Computed values

1. amorphous In-Ga-Zn-O (In:Ga:Zn = 2:1:3), Zn atom (bonded to 4 O; 3.41 Å from the defect) at an O vacancy (charge +2; the missing O was bonded to 3 In and 1 Zn; nearest metals In at 2.1 Å, In at 2.4 Å, In at 2.7 Å, Zn at 2.8 Å and Zn at 3.4 Å): r²SCAN (remark: not checked against measurements; a learned potential made the glass; includes a lasting rearrangement of the glass; without the cell's charged background, about 0.2 eV higher per unit of positive charge; with the core hole its sign may differ) initial-state chemical shift of the Zn 1s binding energy from its mean in the defect-free film -0.01 eV, initial-state Zn 1s core-level binding energy shift relative to the same atom in the defect-free structure -0.20 eV
2. Au (gold) (Fm$\bar{3}$m), vacancy-assisted Na migration, substitutional on the Au site, paired with V_Au: r²SCAN Bader atomic charge of sodium in the transition-state configuration 0.81 e, local magnetic moment on Na in the transition state 0 μB, V$_{rel}$ (saddle point) -2.2 Å3, shortest Na-Au interatomic distance at the saddle point 2.88 Å
3. reaction MoOF4(g) + 5/3 CH3CH(CH3)OH(g) → Mo(s) + 3/2 CH3C(CH3)O(g) + 1/2 CO2(g) + 1/6 H2O(g) + 4 HF(g): CCSD(T) with measured sublimation enthalpies 298 K reaction enthalpy 0.96 eV
4. reactant complex of the protolysis reaction NiCl$_2$ + CH$_3$CH(CH$_3$)OH → Ni(CH$_3$CH(CH$_3$)O)Cl + HCl in the gas phase, triplet spin state: ωB97M-V//ωB97X-D3(BJ) (remark: not checked against measurements) enthalpy at 298 K with respect to the infinitely separated reactants -103.6 kJ/mol
5. Si on Sn's site in free-standing monolayer SnO: HSE06 (remark: the same atoms are lower as another defect; such values missed their lab check) (+/0) CTL above the VBM 1.98 eV, (+/0) CTL below the CBM 2.01 eV, CTL (+1/0) w.r.t. vacuum -4.12 eV, (0/-) CTL above the VBM 3.28 eV, (0/-) CTL below the CBM 0.71 eV, CTL (0/-1) w.r.t. vacuum -2.82 eV
6. hydroxylated rutile SnO2(110), with 4.7 terminal OH and 4.7 bridging OH per nm², ordered monolayer of the aminosilane C22H49NSi (O-H* + R-SiMe2(NMe2) → O-SiMe2R* + HNMe2, R = octadecyl), 2.33 × 10¹⁴ molecules/cm², 1 per cell: optB88-vdW on rev-vdW-DF2 geometries (remark: this kind of calculation missed its lab check; sensitive to the slab's thickness; such changes were mostly too negative) work function change upon coating (vacuum level shift, no band bending) -0.22 eV
7. gas-phase ligand-exchange reaction Al(CH$_3$)$_2$Cl + SiF$_4$ → Al(CH$_3$)ClF + SiF$_3$CH$_3$: transition-state theory with Eckart tunneling on PW6B95-D3(BJ)//ωB97X-D3(BJ) (remark: not checked against measurements) base-10 logarithm of the limiting high-pressure rate constant k$_∞$ in cm³ molecule⁻¹ s⁻¹ at 100 °C -20.5, base-10 logarithm of the limiting high-pressure rate constant k$_∞$ in cm³ molecule⁻¹ s⁻¹ at 200 °C -19.3, base-10 logarithm of the limiting high-pressure rate constant k$_∞$ in cm³ molecule⁻¹ s⁻¹ at 300 °C -18.5, base-10 logarithm of the limiting high-pressure rate constant k$_∞$ in cm³ molecule⁻¹ s⁻¹ at 400 °C -17.9
8. amorphous In-Ga-Zn-O (In:Ga:Zn = 1:2:1), Ga atom (bonded to 4 O; to 5 O without the defect; 3.20 Å from the defect) at interstitial H (charge -1; as a hydroxyl; nearest metals In at 2.6 Å, In at 2.6 Å, Ga at 2.7 Å, Ga at 2.8 Å and Ga at 3.0 Å): r²SCAN (remark: such values missed their lab check; a learned potential made the glass; metals trap two of the electrons, and in HSE06 such forms are almost never as stable as charge +1; includes a lasting rearrangement of the glass) nuclear quadrupole coupling constant C_Q of ⁷¹Ga 10.0 MHz, asymmetry parameter η of the electric field gradient tensor 0.79